Simulation summary

- TmRuSi [No. 129], (001)-oriented surface: PET-MAD, on a structure that it relaxed and DFT didn't adsorption energy of atomic hydrogen with the structure optimized and evaluated by a machine-learning potential -0.36 eV, OH adsorption energy from relaxation with a machine-learned potential -2.01 eV, ΔE$_{ads}$(H) − ΔE$_{ads}$(OH) (MLIP energies, MLIP-relaxed geometry) 1.65 eV
- RhF$_{2}$ [No. 14]: r2SCAN D$_{calc}$ 5.94 g/cc, atomization energy per atom 3.79 eV per atom
- trigonal Li$_{2}$ZrF$_{6}$: HSE06 calculated E$_{g}$^dir 9.13 eV
- LiAsO$_{3}$ [No. 15]: HSE06 calculated band-gap energy 5.31 eV
- TiFeOsSi [F-43m]: r2SCAN shear modulus μ 150 GPa, E 379 GPa
- Sn$_{2}$WO$_{5}$ [No. 12]: HSE06 calculated band-gap energy 2.94 eV
- CsNiRu2As3 [Immm], (001) surface, no spin: r²SCAN+rVV10 γ$_{surf}$ 0.43 J m⁻²
- Pb(AsF$_{6}$)F$_{3}$ [No. 2]: optB86b-vdW E$_{form}$ -2.01 eV per atom
- La$_{2}$RhPt [No. 221]: r2SCAN E$_{form}$ -0.92 eV per atom
- La2TeBr2 [R-3m]: vdW-DF3-opt2 calculated band-gap energy 0.00 eV
- HfO2: monoclinic HfO2 with 3 O added, in charge state −2, structure 2a8e43: r2SCAN energy difference ΔE with respect to the starting configuration -0.68 eV
- magnesium-doped GaAs with a dopant concentration of 10^15.4 cm⁻³, annealed at 450 °C after growth at 600 °C, an anion share of 0.5 and a hydrogen partial pressure of 10^−1 bar: VASP (PBEsol) (remark: an upper limit) base-10 logarithm of the compensating charge per cubic centimeter 12